First-principles data

We ran r2SCAN+D3(BJ) on ordered InSe₀.₅S₀.₅ [P-3m1, No. 164] and found that its reciprocal of the direction-averaged inverse hole effective mass is 0.288 m0. When intermetallic Cr₇Pb [I4/mmm, No. 139] is calculated with GGA-PBEsol (remark: doubtful), the incompressibility is 163 GPa.